Computed values

DFT-PBEsol run on P21/c-phase HfO2 with 6.25% of cation sites La, 6.25% of cation sites Gd and 3.12% of O sites vacant to compensate charge, stress-free, one quasi-random Hf28La2Gd2O62 cell (remark: not checked against measurements) finished: shortest edge of the pseudocubic cell = 5.144 Å, middle edge of the pseudocubic cell = 5.222 Å, longest edge of the pseudocubic cell = 5.304 Å
DFT-r2SCAN run on monoclinic P21/c HfO2 with 6.25% cation-site Gd doping and 1.56% of O sites vacant for charge compensation, clamped to the polar phase's (001) plane at +2% biaxial strain, in its own lowest orientation, one quasi-random Hf30Gd2O63 cell (remark: not checked against measurements) finished: shortest edge of the pseudocubic cell = 5.150 Å, middle edge of the pseudocubic cell = 5.164 Å, longest edge of the pseudocubic cell = 5.372 Å
DFT-r2SCAN run on polar Pca2₁ orthorhombic ZrO2, clamped to the polar phase's (001) plane at 0% biaxial strain, in its own lowest orientation (remark: not checked against measurements) finished: shortest edge of the pseudocubic cell = 5.072 Å, middle edge of the pseudocubic cell = 5.097 Å, longest edge of the pseudocubic cell = 5.286 Å
DFT-r2SCAN run on Hf0.5Zr0.5O2:Ti (Pca2₁, Ti on 6.25% of cation sites), clamped to the polar phase's (001) plane at -3% biaxial strain, in its own lowest orientation, one quasi-random Hf15Zr15Ti2O64 cell (remark: not checked against measurements) finished: shortest edge of the pseudocubic cell = 4.880 Å, middle edge of the pseudocubic cell = 5.107 Å, longest edge of the pseudocubic cell = 5.313 Å
DFT-HSE06 run on tetragonal (P42/nmc) Hf0.25Zr0.75O2 with Ce on 6.25% of the cation sites, stress-free, one quasi-random Zr23Hf7Ce2O64 cell (remark: not checked against measurements) finished: shortest edge of the pseudocubic cell = 5.091 Å, middle edge of the pseudocubic cell = 5.094 Å, longest edge of the pseudocubic cell = 5.216 Å
DFT-r2SCAN run on Y-doped tetragonal (P42/nmc) HfO2 with Y on 12.5% of cation sites and compensating vacancies on 3.12% of O sites, clamped to the polar phase's (111) plane at +2% biaxial strain, in its own lowest orientation, one quasi-random Hf28Y4O62 cell (remark: not checked against measurements; the tetragonal cell is distorted, and is tetragonal only on average) finished: shortest edge of the pseudocubic cell = 5.161 Å, middle edge of the pseudocubic cell = 5.163 Å, longest edge of the pseudocubic cell = 5.171 Å
r²SCAN+rVV10 run on gallium-doped Hf0.5Zr0.5O2 in the polar Pca2_1 phase, Ga on 6.25% of cation sites with compensating V_O on 1.56% of O sites, clamped to the polar phase's (001) plane at 0% biaxial strain, in its own lowest orientation, one quasi-random Hf15Zr15Ga2O63 cell (remark: not checked against measurements) finished: shortest edge of the pseudocubic cell = 5.027 Å, middle edge of the pseudocubic cell = 5.060 Å, longest edge of the pseudocubic cell = 5.243 Å
r²SCAN+rVV10 run on monoclinic HfO2 (P21/c), clamped to the polar phase's (011) plane at -2% biaxial strain, in its own lowest orientation (remark: not checked against measurements) finished: shortest edge of the pseudocubic cell = 5.115 Å, middle edge of the pseudocubic cell = 5.126 Å, longest edge of the pseudocubic cell = 5.370 Å
DFT-PBEsol run on tetragonal P42/nmc Hf0.5Zr0.5O2 with Ce substituting 6.25% of the cations, clamped to the polar phase's (001) plane at 0% biaxial strain, in its own lowest orientation, one quasi-random Hf15Zr15Ce2O64 cell (remark: not checked against measurements) finished: shortest edge of the pseudocubic cell = 5.061 Å, middle edge of the pseudocubic cell = 5.076 Å, longest edge of the pseudocubic cell = 5.260 Å
DFT (LDA) run on monoclinic (P21/c) ZrO2 with Y on 12.5% of the cation sites and compensating vacancies on 3.12% of the O sites, with the dopants filling adjacent cation planes in turn, normal to the polar phase's a axis, stress-free, Zr28Y4O62 cell finished: shortest edge of the pseudocubic cell = 5.137 Å, middle edge of the pseudocubic cell = 5.182 Å, longest edge of the pseudocubic cell = 5.282 Å
DFT-PBEsol run on lanthanum–gallium co-doped tetragonal Hf0.5Zr0.5O2 (P42/nmc), on 3.12% and 3.12% of cation sites respectively, with 1.56% of O sites vacant as compensation, stress-free, one quasi-random Hf15Zr15LaGaO63 cell (remark: not checked against measurements) finished: shortest edge of the pseudocubic cell = 5.074 Å, middle edge of the pseudocubic cell = 5.083 Å, longest edge of the pseudocubic cell = 5.174 Å
DFT (LDA) run on P42/nmc-phase Hf0.5Zr0.5O2 (tetragonal), clamped to the polar phase's (011) plane at -2% biaxial strain, in its own lowest orientation, one quasi-random Hf16Zr16O64 cell (remark: not checked against measurements) finished: shortest edge of the pseudocubic cell = 4.998 Å, middle edge of the pseudocubic cell = 4.999 Å, longest edge of the pseudocubic cell = 5.094 Å
DFT-HSE06 run on tetragonal (P42/nmc) Hf0.5Zr0.5O2 with Al on 6.25% of the cation sites, compensating vacancies on 1.56% of the O sites and uncompensated vacancies on 3.12% of the O sites, stress-free, one quasi-random Hf15Zr15Al2O61 cell (remark: not checked against measurements) finished: shortest edge of the pseudocubic cell = 5.040 Å, middle edge of the pseudocubic cell = 5.046 Å, longest edge of the pseudocubic cell = 5.174 Å
DFT-r2SCAN run on tetragonal P42/nmc ZrO2 with In and Ta substituting 3.12% and 3.12% of the cations, respectively, stress-free, one quasi-random Zr30InTaO64 cell (remark: not checked against measurements) finished: shortest edge of the pseudocubic cell = 5.091 Å, middle edge of the pseudocubic cell = 5.092 Å, longest edge of the pseudocubic cell = 5.237 Å
DFT-r2SCAN run on tetragonal P42/nmc Hf0.5Zr0.5O2 with Al substituting 12.5% of the cation sites and F substituting 6.25% of the anion sites, stress-free, one quasi-random Hf14Zr14Al4O60F4 cell (remark: not checked against measurements; the tetragonal cell is distorted, and is tetragonal only on average) finished: shortest edge of the pseudocubic cell = 5.011 Å, middle edge of the pseudocubic cell = 5.071 Å, longest edge of the pseudocubic cell = 5.284 Å
DFT (LDA) run on monoclinic P21/c ZrO2 with 3.12% cation-site Ba doping and 1.56% of O sites vacant for charge compensation, clamped to the polar phase's (001) plane at -1% biaxial strain, in its own lowest orientation, one quasi-random Zr31BaO63 cell (remark: not checked against measurements) finished: shortest edge of the pseudocubic cell = 4.967 Å, middle edge of the pseudocubic cell = 5.180 Å, longest edge of the pseudocubic cell = 5.282 Å
DFT-r2SCAN run on tetragonal (P42/nmc) HfO2 with Al on 12.5% of the cation sites and compensating vacancies on 3.12% of the O sites, with the dopants clustered on neighbouring sites, stress-free, Hf28Al4O62 cell (remark: not checked against measurements; the tetragonal cell is distorted, and is tetragonal only on average) finished: shortest edge of the pseudocubic cell = 5.029 Å, middle edge of the pseudocubic cell = 5.048 Å, longest edge of the pseudocubic cell = 5.221 Å
DFT-PBEsol run on tetragonal P42/nmc Hf0.5Zr0.5O2 with Ti substituting 12.5% of the cations, clamped to the polar phase's (001) plane at +2% biaxial strain, in its own lowest orientation, one quasi-random Hf14Zr14Ti4O64 cell (remark: not checked against measurements; the tetragonal cell is distorted, and is tetragonal only on average) finished: shortest edge of the pseudocubic cell = 5.009 Å, middle edge of the pseudocubic cell = 5.092 Å, longest edge of the pseudocubic cell = 5.330 Å
DFT (LDA) run on tetragonal (P42/nmc) ZrO2 with Ge on 6.25% of the cation sites, clamped to the polar phase's (111) plane at -2% biaxial strain, in its own lowest orientation, one quasi-random Zr30Ge2O64 cell (remark: not checked against measurements) finished: shortest edge of the pseudocubic cell = 5.005 Å, middle edge of the pseudocubic cell = 5.012 Å, longest edge of the pseudocubic cell = 5.149 Å
DFT-r2SCAN run on non-polar orthorhombic (Pbcn) HfO2 with Al on 6.25% of the cation sites and compensating vacancies on 1.56% of the O sites, with the dopants filling adjacent cation planes in turn, normal to the polar phase's b axis, stress-free, Hf30Al2O63 cell (remark: not checked against measurements) finished: shortest edge of the pseudocubic cell = 4.890 Å, middle edge of the pseudocubic cell = 5.191 Å, longest edge of the pseudocubic cell = 5.695 Å
r²SCAN+rVV10 run on Zn-doped tetragonal (P42/nmc) ZrO2 with Zn on 3.12% of cation sites and compensating vacancies on 1.56% of O sites, stress-free, one quasi-random Zr31ZnO63 cell (remark: not checked against measurements) finished: shortest edge of the pseudocubic cell = 5.083 Å, middle edge of the pseudocubic cell = 5.083 Å, longest edge of the pseudocubic cell = 5.192 Å
DFT (LDA) run on HfO2:Zr (P21/c monoclinic, Zr on 75% of cation sites) with the dopants filling neighbouring cation layers in turn, the layers normal to the b axis of the polar phase, stress-free, Zr24Hf8O64 cell finished: shortest edge of the pseudocubic cell = 5.076 Å, middle edge of the pseudocubic cell = 5.171 Å, longest edge of the pseudocubic cell = 5.233 Å
DFT-r2SCAN run on antipolar orthorhombic (Pbca) ZrO2 with Ge on 12.5% of the cation sites, stress-free, one quasi-random Zr28Ge4O64 cell (remark: not checked against measurements) finished: shortest edge of the pseudocubic cell = 5.035 Å, middle edge of the pseudocubic cell = 5.089 Å, longest edge of the pseudocubic cell = 5.224 Å
DFT-r2SCAN run on monoclinic P21/c HfO2 with 6.25% cation-site Sc doping and 1.56% of O sites vacant for charge compensation, clamped to the polar phase's (111) plane at -2% biaxial strain, in its own lowest orientation, one quasi-random Hf30Sc2O63 cell (remark: not checked against measurements; the monoclinic phase is strongly distorted) finished: shortest edge of the pseudocubic cell = 5.036 Å, middle edge of the pseudocubic cell = 5.148 Å, longest edge of the pseudocubic cell = 5.343 Å
r²SCAN+rVV10 run on Y-doped tetragonal (P42/nmc) HfO2 with Y on 6.25% of cation sites and compensating vacancies on 1.56% of O sites, clamped to the polar phase's (111) plane at -3% biaxial strain, in its own lowest orientation, one quasi-random Hf30Y2O63 cell (remark: not checked against measurements; the tetragonal cell is distorted, and is tetragonal only on average) finished: shortest edge of the pseudocubic cell = 5.102 Å, middle edge of the pseudocubic cell = 5.121 Å, longest edge of the pseudocubic cell = 5.251 Å
DFT-PBEsol run on antipolar orthorhombic (Pbca) Hf0.5Zr0.5O2 with Sc on 6.25% of the cation sites, compensating vacancies on 1.56% of the O sites and uncompensated vacancies on 3.12% of the O sites, stress-free, one quasi-random Hf15Zr15Sc2O61 cell (remark: not checked against measurements) finished: shortest edge of the pseudocubic cell = 5.013 Å, middle edge of the pseudocubic cell = 5.045 Å, longest edge of the pseudocubic cell = 5.222 Å
DFT (LDA) run on monoclinic (P21/c) ZrO2 with Ga on 6.25% of the cation sites and compensating vacancies on 1.56% of the O sites, clamped to the polar phase's (111) plane at +2% biaxial strain, in its own lowest orientation, one quasi-random Zr30Ga2O63 cell (remark: not checked against measurements) finished: shortest edge of the pseudocubic cell = 4.920 Å, middle edge of the pseudocubic cell = 5.076 Å, longest edge of the pseudocubic cell = 5.263 Å
DFT-PBEsol run on calcium-doped HfO2 in the polar Pca2_1 phase, Ca on 3.12% of cation sites with compensating V_O on 1.56% of O sites, clamped to the polar phase's (001) plane at 0% biaxial strain, in its own lowest orientation, one quasi-random Hf31CaO63 cell (remark: not checked against measurements) finished: shortest edge of the pseudocubic cell = 5.021 Å, middle edge of the pseudocubic cell = 5.062 Å, longest edge of the pseudocubic cell = 5.232 Å
DFT (LDA) run on aluminum-doped Hf0.5Zr0.5O2, antipolar orthorhombic phase (Pbca), 6.25% of cation sites doped, 1.56% of oxygen sites vacant as compensation, clamped to the polar phase's (111) plane at -3% biaxial strain, in its own lowest orientation, one quasi-random Hf15Zr15Al2O63 cell (remark: not checked against measurements) finished: shortest edge of the pseudocubic cell = 4.910 Å, middle edge of the pseudocubic cell = 4.964 Å, longest edge of the pseudocubic cell = 5.122 Å
DFT-PBEsol run on aluminum-doped ZrO2, antipolar orthorhombic phase (Pbca), 6.25% of cation sites doped, 1.56% of oxygen sites vacant as compensation, stress-free, one quasi-random Zr30Al2O63 cell (remark: not checked against measurements) finished: shortest edge of the pseudocubic cell = 5.008 Å, middle edge of the pseudocubic cell = 5.065 Å, longest edge of the pseudocubic cell = 5.219 Å
r²SCAN+rVV10 run on monoclinic P21/c ZrO2 with 6.25% cation-site Sc doping and 1.56% of O sites vacant for charge compensation, clamped to the polar phase's (001) plane at -1% biaxial strain, in its own lowest orientation, one quasi-random Zr30Sc2O63 cell (remark: not checked against measurements) finished: shortest edge of the pseudocubic cell = 5.009 Å, middle edge of the pseudocubic cell = 5.208 Å, longest edge of the pseudocubic cell = 5.326 Å
DFT-r2SCAN run on Ge-substituted Pbca Hf0.5Zr0.5O2 (antipolar orthorhombic), Ge/(all cations) = 6.25%, clamped to the polar phase's (111) plane at -3% biaxial strain, in its own lowest orientation, one quasi-random Hf15Zr15Ge2O64 cell (remark: not checked against measurements) finished: shortest edge of the pseudocubic cell = 4.969 Å, middle edge of the pseudocubic cell = 5.016 Å, longest edge of the pseudocubic cell = 5.194 Å